Calculations on the etch step (*P)2(*PCl)GaCl → the surface without it + GaCl(g) (GaCl leaving; once the site has reacted with 1 Cl2) on pristine GaP(110) surface (A = 1.25 nm² per surface cell) with r²SCAN+rVV10 (remark: it's only for a move to another site; the saddle may be that of another motion) yield a Ga–P separation at the saddle point (shortest of 3 bonds broken in the reaction) of 2.98 Å, a Ga–P separation at the saddle point (longest of 3 bonds broken in the reaction) of 5.24 Å and a lower bound on the magnitude of the transition-state imaginary frequency of 171 cm^-1.